Calculated properties

the reaction Al(CH3CH(CH2)CH3)(Me-amd)* → Al(Me-amd)* + CH3CH(CH2)CH3* on Al/Cu-terminated θ-CuAl2(101) (Me-amd: N,N'-dimethylacetamidinate) was studied in optB88-vdW//rev-vdW-DF2 (remark: this method puts whole depositions too far uphill), where its reaction energy for separately adsorbed reactants and products equals 0.26 eV.
substitutional N on an O site near the amorphous Al$_2$O$_3$/amorphous InGa$_3$Zn$_2$O$_8$ interface (1.2 Å from interface 1 in a-Al$_2$O$_3$, coordinated by 2 Al and 1 Ga) was studied in hybrid DFT (HSE06) (remark: one site in one model), where its net spin moment, q = +4 equals 1 μ_B, its shortest bond length of the N atom, to O, charge state +4 equals 1.140 angstrom, its IAO charge of the N atom, charge state +4 equals 0.18 e and its Hirshfeld spin population of the most spin-polarized atom, N, charge state +4 equals 0.60 μ_B.
Within r²SCAN ΔSCF, an In atom (with a share of the trapped electrons; neighbours O at 2.06, 2.24, 2.24 and 2.38 Å; nearest metal In at 3.19 Å; 3.72 Å from the defect) at interstitial H (charge -1; as a hydroxyl; nearest metals In at 2.6 Å, In at 2.7 Å, In at 2.7 Å, In at 2.8 Å and In at 2.9 Å) in amorphous In$_2$O$_3$ (remark: not checked against measurements; a learned potential made the glass; it may ionize in a larger cell; metals trap two of the electrons, and in HSE06 such forms are almost never as stable as charge +1; includes a lasting rearrangement of the glass; without the cell's charged background, about 0.2 eV higher per unit of positive charge) is found to have a ΔBE(In 3d) relative to the In mean in the defect-free film of -0.46 eV.
The band of the Ga-O stretch of O bonded to two Ga and two Zn (one mode per cell) at the reacting site before the step O-H* + O-ZnEt* → (O)2Zn* + C2H6 (earlier: ZnEt2 binds at O-H and loses Et as C2H6) on amorphous InGaZnO4 with 6.9 OH per nm² (1.2 nm² cell) was studied in DFT-PBEsol (remark: not checked against measurements; one small patch, and a learned potential made the glass; less sure, as it couples to atoms that were held), where its infrared intensity per cell for polarization perpendicular to the surface equals 6.2 km/mol.
Within r²SCAN+rVV10, γ-InSe (R3m) with Cd on 2% of the In sites (3.4×10²⁰ cm⁻³) (bulk layered crystal, periodic array of neutral dopants, site beside 3 Se and 1 In (in its layer's upper half, along z), at the undoped r2SCAN+rVV10 lattice, a competing form, moved to the site beside 3 Se and 1 In (in its layer's lower half, along z), site symmetry 3m) (remark: not checked against measurements) is found to have a total-energy difference from the preferred dopant configuration with site point group 3m of 0.00 eV, an average first-shell distance around cadmium of 2.686 angstrom, a shortest Cd nearest-neighbor distance of 2.666 angstrom, a max. Cd NN distance of 2.747 angstrom and a distance of Cd from the ideal lattice position of 0.08 angstrom.
Within rev-vdW-DF2, the step N$_2$H$_4$* → NH$_2$NH* + H* on DMBD-precovered Ru(0001) (1.3 DMBD/nm²) (1.59 nm² cell, dmbd: 2,3-dimethylbutadiene) is found to have a N-H separation at the saddle point for the dissociating bond of 1.49 angstrom, a ν$_{imag}$ of the transition state (magnitude, slab frozen) of 1232 cm-1, a Bader charge on the adsorbate in the transition state (net) of -0.19 e and a ZPE correction to E$_a$,fwd of -0.26 eV.
A surface Ga atom (bonded to 5 O, and to O of the adsorbate; 1.7 Å below the adsorbate-free surface's top heavy atom) beside the adsorbed product of the step O-H* + AlMe2(OiPr) → O-AlMe(OiPr)* + CH4 on hydroxylated β-Ga2O3(010), with 5.8 terminal OH and 5.8 bridging OH per nm² (coverage 0.73 per nm²) was studied in HSE06 ΔSCF on r²SCAN+rVV10 geometries (remark: its lab check passed, but had no case like this; its calibration, in a metal, may not carry over; the product may have lower forms), where its BE(Ga 2p3/2) relative to E$_{vac}$ of the surface prior to adsorption (single-line experimental calibration) equals 1122.70 eV.
Within CCSD(T)//ωB97X-D3(BJ), the gas-phase ion-pair formation e⁻ + SiCl3(NEt2) → SiCl3⁻ + NEt2⁺ (rearranged) + e⁻ (remark: not checked against measurements) is found to have a 0 K thermochemical threshold energy of 6.46 eV.
ZrCl4 adsorbed on Co(0001), with a full layer of H in fcc hollows (coverage 1.19 per nm², intact) was studied in r²SCAN+rVV10, where its closest-contact distance between adsorbate Zr and surface H atoms not bonded to each other equals 3.54 angstrom and its largest change in Zr-Cl bond length on adsorption equals 0.004 angstrom.
Within DFT-PBEsol, the band of the O-H stretch of hydrogen-bonded OH bonded to two Hf (the higher in wavenumber of 2 such; one mode per cell) at the reacting site after the step O-H* + O-Hf(OH)3* → (O)2Hf(OH)2* + H2O (earlier: HfCl4 binds at O-H and loses Cl as HCl, then H2O replaces the grafted group's Cl with OH, releasing HCl (three times)) on hydroxyl-terminated monoclinic HfO$_2$($\bar{1}$11) with 2.3 terminal and 2.3 bridged OH per nm² (simulation cell of 1.3 nm²) (remark: the product may have lower forms) is found to have an average length of the stretching bonds of 0.997 angstrom.
An ordered monolayer of the aminosilane C10H12F5NSi (O-H* + R-SiMe2(NMe2) → O-SiMe2R* + HNMe2, R = pentafluorophenyl) on hydroxylated (0001) surface of α-quartz SiO$_2$ (geminal silanols, 9.7 OH/nm²) (grafting density 2.44 molecules/nm², 2 per simulation cell) was studied in r²SCAN+rVV10 on rev-vdW-DF2 geometries (remark: this kind of calculation missed its lab check; such changes were mostly too negative), where its ΔWF upon coating (vacuum-level offset, band bending not included) equals -0.11 eV.
Within r²SCAN with half a core hole, an O atom (neighbours In at 2.03 Å (which has 6 O), In at 2.19 Å (6 O), In at 2.20 Å (6 O), In at 2.35 Å (5 O)) in amorphous In-Ga-Zn oxide (In:Ga:Zn = 2:1:3) (defect-free, quenched sample 2, 1 eV broadening, energy scale calibrated to ZnO's measured peak) (remark: not checked against measurements; a learned potential made the glass) is found to have an O K-edge absorption intensity at the top of peak 1 of 3 (as a cross section) of 1.15 Mb, an oxygen K-edge photoabsorption cross section at peak 2 of 3 of 1.00 Mb and an oxygen K-edge X-ray absorption cross section at peak 3 of 3 of 0.77 Mb.